DFT results

1. Pd2S3 in #59: r²SCAN+rVV10 net spin moment 0.00 Bohr magnetons per atom